hydroxylated bixbyite In₂O₃(111) substrate with 3.4 × 10¹⁴ bridging OH groups/cm², surface In atom (bonded to 5 O; 1.5 Å below the adsorbate-free surface's top heavy atom) beside the adsorbed product of the step O-H* + Hf(NEtMe)4 → O-Hf(NEtMe)3* + HNEtMe, coverage 0.56 per nm² by r2SCAN+rVV10 (remark: the product may have lower forms) → shortest In–O bond length 2.09 Å, maximum In–O bond length 2.27 Å
am-InGaZnO₄ with a surface OH concentration of 6.9 per nm², surface In atom (bonded to 4 O, and to 2 F of the adsorbate; 1.3 Å below the adsorbate-free surface's top heavy atom) beside intact adsorbed MoF6, coverage 0.86 per nm² by r2SCAN+rVV10 (remark: one small patch, and a learned potential made the glass; the surface is metastable, as it has a lower form; at best metastable, as a reacted form is lower; a bond of the surface opens) → shortest In–O bond length 2.03 Å, maximum In–O bond length 2.25 Å, min. In-F bond length (F in adsorbate) 2.18 Å, maximum bond length r_max(In–F_ads) 2.26 Å